DFT results

Calculations on O vacancy with 2 added H atoms near the amorphous ZrO2/amorphous Al2O3 interface (z = 0.1 Å into amorphous Al2O3, with z = 0 at interface 1) with TASK (remark: one site in one model; the same calculation in HSE06 missed its lab check) yield an Et − Ev (+2/0), a-ZrO2 of 3.05 eV. Calculations on oxygen vacancy near the a-ZrO2/a-SiO2 interface (z = 0.3 Å into amorphous ZrO2, with z = 0 at interface 1) with HISS (remark: one site in one model; a metastable level in HSE06; a lower structure may be missing; the same calculation in HSE06 missed its lab check) yield an Et − Ev (+2/+1), a-ZrO2 of 4.64 eV.